With DFT-r2SCAN, we obtain for a pair made of a H interstitial defect and Zn on the Al site in sapphire (alumina) (defect charge of 0) a Bader atomic charge at a single O site (distance to defect centre: 3.7 Å) of -1.68 e, a Bader atomic charge at a single O site (distance to defect centre: 4.8 Å) of -1.68 e and a Bader atomic charge at a single O site (distance to defect centre: 5.0 Å) of -1.68 e.

Calculations on a surface O atom (bonded to Si, and to W of the adsorbate; 0.1 Å above the adsorbate-free surface's top heavy atom) beside the adsorbed product of the step O-WF5* + BEt3 → O-WEtF4* + BEt2F (earlier: WF6 binds at O-H and loses F as HF) on low-cristobalite SiO<sub>2</sub> (101) facet terminated by single silanols at 4.9/nm² (θ = 0.61 nm⁻²) with r²SCAN on r²SCAN+rVV10 geometries (remark: the product may have lower forms) yield a Bader charge on O in the ground state of -1.28 e and a QTAIM charge of O in the presence of the core hole, including the hole's charge of -0.78 e.

With DFT-r2SCAN, we obtain for a pair made of an O vacancy and Zn on the Sn site in rutile tin dioxide (P4<sub>2</sub>/mnm, No. 136) (charge 0, atom: O with 2 Sn at 2.00 to 2.02 Å and 1 Zn at 2.10 Å, 2.1 Å from the defect) a ground-state Bader charge of O of -1.28 e and a Δq<sub>Bader</sub>(O) relative to the pristine bulk of 0.01 e.

Calculations on a titanium–oxygen divacancy in antiferrodistortive strontium titanate (charge -2, on the O site with 2 Ti at 1.96 Å and 4 Sr at 2.67 to 2.85 Å) with DFT-r2SCAN yield a Bader atomic charge at a single O site (distance to defect centre: 2.2 Å) of -1.22 e, an O Bader charge averaged over 3 atoms located 2.3 Å from the center of the defect of -1.23 e, a Sr Bader charge averaged over 2 atoms located 2.9 Å from the center of the defect of 1.61 e, a Sr Bader charge averaged over 2 atoms located 3.0 Å from the center of the defect of 1.62 e, a Bader atomic charge at a single Ti site (distance to defect centre: 3.0 Å) of 2.18 e and a Bader atomic charge at a single O site (distance to defect centre: 3.1 Å) of -1.24 e.

With r²SCAN on r²SCAN+rVV10 geometries, we obtain for an O atom (bonded to C and Si; one of 3 alike) of gaseous trimethoxy(methyl)silane (SiMe(OMe)3) (isolated molecule) a Bader charge on O in the ground state of -1.38 e, a QTAIM charge of O in the presence of the core hole, including the hole's charge of -0.76 e and a range of initial-state O 1s core-level shifts among like atoms (max − min) of 0.06 eV.

With DFT-r2SCAN, we obtain for a Ti vacancy in rutile (titanium dioxide) (charge -4, atom: O with 2 Ti at 1.80 to 1.81 Å, 2.1 Å from the defect) a ground-state Bader charge of O of -1.03 e and a Δq<sub>Bader</sub>(O) relative to the pristine bulk of 0.14 e.

With DFT-r2SCAN, we obtain for a pair made of a H interstitial defect and Al on the Ga site in monoclinic gallium oxide (defect charge +1, Ga site with CN = 6, host d(Ga–O) = 1.94–2.08 Å) an O Bader charge averaged over 2 atoms located 3.0 Å from the center of the defect of -1.38 e, an O Bader charge averaged over 2 atoms located 3.5 Å from the center of the defect of -1.31 e, an O Bader charge averaged over 2 atoms located 3.8 Å from the center of the defect of -1.29 e, a Ga Bader charge averaged over 2 atoms located 3.8 Å from the center of the defect of 2.00 e, a Bader atomic charge at a single O site (distance to defect centre: 4.6 Å) of -1.30 e and a Bader atomic charge at a single O site (distance to defect centre: 4.9 Å) of -1.29 e.

With r²SCAN on r²SCAN+rVV10 geometries, we obtain for an O atom (in C5CrO5; bonded to Cr, and to 2 Al and Ni of the surface) of reacted Cr(CO)6 (split into C5CrO5 (on Al and Ni) and CO (on Ni)) on clean (110) surface of NiAl (θ = 1.08 nm⁻²) (remark: other products may be lower) a Bader charge on O in the ground state of -1.55 e, a QTAIM charge of O in the presence of the core hole, including the hole's charge of -0.97 e and a number of electrons gained by the adsorbate on core-hole formation from Bader analysis, which overestimates the charge transfer of 0.57.

Calculations on a pair made of N on the O site and C on the O site in HZO (Pc, No. 7) (polar orthorhombic host with alternating hafnium and zirconium (001) planes, -1 charge state, on two oxygen sites, one with 2 Hf neighbors at 2.12–2.24 Å and 2 Zr at 2.15–2.26 Å, one with 2 Zr at 2.04–2.16 Å and 1 Hf at 2.13 Å) with DFT-r2SCAN yield a Bader atomic charge at a single O site (distance to defect centre: 4.3 Å) of -1.34 e and a Bader atomic charge at a single Hf site (distance to defect centre: 4.4 Å) of 2.65 e.

With r²SCAN on r²SCAN+rVV10 geometries, we obtain for an O atom (bonded to H and C, and to Hf of the surface) of intact adsorbed EtOH on amorphous HfO<sub>2</sub> bearing 6.7 OH groups per square nanometer (θ = 0.84 nm⁻²) (remark: one small patch, and a learned potential made the glass) a Bader charge on O in the ground state of -1.20 e, a QTAIM charge of O in the presence of the core hole, including the hole's charge of -0.81 e and a number of electrons gained by the adsorbate on core-hole formation from Bader analysis, which overestimates the charge transfer of 0.16.

With DFT-r2SCAN, we obtain for S on the O site in wurtzite zinc oxide (P6<sub>3</sub>mc, No. 186) (charge 0, atom: O with 4 Zn at 1.98 Å, 5.2 Å from the defect) a ground-state Bader charge of O of -1.28 e and a Δq<sub>Bader</sub>(O) relative to the pristine bulk of -0.01 e.

Calculations on an additional O atom in a-W<sub>36</sub>Si<sub>14</sub>N<sub>50</sub> (in one cell, at the most stable site, with nearby atoms Si 1.60, Si 1.65, W 2.65 Å away) with DFT-r2SCAN (remark: a learned potential made the glass) yield a Bader charge on O of -1.63 e, an approx. partial volume V_O of 6.0 Å³, a change in the cell's magnetic moment on adding O of 0.15 μB and a max. host atom displacement (Si moves most) of 0.31 Å.

With r²SCAN on r²SCAN+rVV10 geometries, we obtain for a surface O atom (bonded to 3 Ge; 3.7 Å below the surface's top heavy atom; one of 6 alike) of fluorinated rutile-type GeO<sub>2</sub>(110) with 5.6 F/nm² in on-top sites and 5.6 F/nm² in bridge sites a Bader charge on O in the ground state of -1.28 e and a QTAIM charge of O in the presence of the core hole, including the hole's charge of -0.79 e.

With DFT-r2SCAN, we obtain for a pair made of an In vacancy and Sn on the In site in cubic indium oxide (charge -2, on the In site with 6 O at 2.18 Å and the In site with 6 O at 2.13 to 2.23 Å, atom: O with 3 In at 2.04 to 2.12 Å, 2.5 Å from the defect) a ground-state Bader charge of O of -1.25 e and a Δq<sub>Bader</sub>(O) relative to the pristine bulk of 0.04 e.

With r²SCAN on r²SCAN+rVV10 geometries, we obtain for a surface O atom (bonded to 2 Zr, and to Si of the adsorbate; 0.2 Å above the adsorbate-free surface's top heavy atom) beside reacted SiH2I2 (split into H2ISi (on O and Zr) and I (on Zr)) on clean (-111) face of ZrO<sub>2</sub> in the monoclinic phase (θ = 0.75 nm⁻²) (remark: other products may be lower) a Bader charge on O in the ground state of -1.52 e and a QTAIM charge of O in the presence of the core hole, including the hole's charge of -0.90 e.

Calculations on an O atom (bonded to 3 Hf at 1.98 to 2.27 Å; 4.3 Å into the amorphous HfO2 from the electrode's outer plane) in a stack of Ti<sub>3</sub>AlC(001)/a-HfO<sub>2</sub>/Ti<sub>3</sub>AlC(001) MIM structure with DFT-r2SCAN (remark: one small model of the interface; the stack's own moments are left out) yield a Bader charge on O in the ground state of -1.33 e and a number of electrons gained by the core-ionized atom in bands within ~1 eV of E<sub>F</sub> of 0.00.

Calculations on an O atom (bonded to 1 Al at 1.77 Å and 2 Hf at 2.12 to 2.16 Å; bonded to the added Al; 2.1 Å into the amorphous HfO2 from the electrode's outer plane) at Al on Ti's site (0.9 Å outside the electrode's outer plane) in a stack of amorphous HfO<sub>2</sub> film with TiN(001) top and bottom electrodes and 5.2 × 10¹⁴ cm⁻² of extra oxygen with DFT-r2SCAN (remark: one small model of the interface; the stack has a lower, rebuilt form; includes a wider rearrangement of the stack; atoms move off their sites) yield a Bader charge on O in the ground state of -1.49 e and a number of electrons gained by the core-ionized atom in bands within ~1 eV of E<sub>F</sub> of 0.00.

With r²SCAN on r²SCAN+rVV10 geometries, we obtain for an O atom (bonded to C and Hf, and to Mo of the surface; one of 3 alike) of intact adsorbed Hf(OMe)4 on pristine molybdenum (110) substrate (θ = 0.89 nm⁻²) a Bader charge on O in the ground state of -1.22 e, a QTAIM charge of O in the presence of the core hole, including the hole's charge of -0.76 e, a number of electrons gained by the adsorbate on core-hole formation from Bader analysis, which overestimates the charge transfer of 0.57 and a range of initial-state O 1s core-level shifts among like atoms (max − min) of 0.17 eV.

Calculations on an In vacancy in IGZO (P2/m, No. 10) (Ga and Zn ordered in rows, charge -3, on the In site with 6 O at 2.15 to 2.21 Å, atom: O with 1 Zn at 1.88 Å and 2 In at 2.06 Å, 2.4 Å from the defect) with DFT-r2SCAN yield a ground-state Bader charge of O of -1.26 e and a Δq<sub>Bader</sub>(O) relative to the pristine bulk of 0.02 e.

Calculations on an O atom (in H3O4Ru; bonded to H and Ru, and to Si of the surface; O-Ru 2.14 Å, O-surface Si 1.76 Å; one of 2 alike) of reacted RuO4 (split into ORu (on C and Si) and 3 × OH (with H from the slab, on Si)) on 4H-SiC(0001) with a full monolayer of hydrogen atop the surface silicon atoms (θ = 1.02 nm⁻²) with r²SCAN on r²SCAN+rVV10 geometries (remark: other products may be lower) yield a Bader charge on O in the ground state of -1.40 e, a QTAIM charge of O in the presence of the core hole, including the hole's charge of -0.89 e, a number of electrons gained by the adsorbate on core-hole formation from Bader analysis, which overestimates the charge transfer of 0.24 and a range of initial-state O 1s core-level shifts among like atoms (max − min) of 0.24 eV.

With r²SCAN on r²SCAN+rVV10 geometries, we obtain for an O atom (in C4H8O; bonded to C, and to Si of the surface) of reacted butanal (inserted into a surface Si-Si bond) on Si(100)-2×1 surface saturated with H–Si–Si–OH dimers, all oriented the same way within a row (θ = 0.85 nm⁻²) (remark: other products may be lower) a Bader charge on O in the ground state of -1.40 e, a QTAIM charge of O in the presence of the core hole, including the hole's charge of -0.82 e and a number of electrons gained by the adsorbate on core-hole formation from Bader analysis, which overestimates the charge transfer of 0.30.

Calculations on a pair made of a H interstitial defect and a La vacancy in A-lanthanum oxide (charge -2, atom: O with 1 H at 0.97 Å and 3 La at 2.52 to 2.55 Å, 1.0 Å from the defect) with DFT-r2SCAN yield a ground-state Bader charge of O of -1.39 e and a Δq<sub>Bader</sub>(O) relative to the pristine bulk of -0.03 e.

With r²SCAN on r²SCAN+rVV10 geometries, we obtain for an O atom (bonded to C, and to Ru of the surface) of intact adsorbed acetic acid on bare Ru(0001) (coverage 0.99 per nm²) a Bader charge on O in the ground state of -1.20 e, a QTAIM charge of O in the presence of the core hole, including the hole's charge of -0.74 e and a number of electrons gained by the adsorbate on core-hole formation from Bader analysis, which overestimates the charge transfer of 0.57.

Calculations on an O atom (bonded to C and Si, and to Rh of the surface) of intact adsorbed SiMe3(OMe) on bare Rh(111) (coverage 1.01 per nm²) with r²SCAN on r²SCAN+rVV10 geometries yield a Bader charge on O in the ground state of -1.34 e, a QTAIM charge of O in the presence of the core hole, including the hole's charge of -0.81 e and a number of electrons gained by the adsorbate on core-hole formation from Bader analysis, which overestimates the charge transfer of 0.35.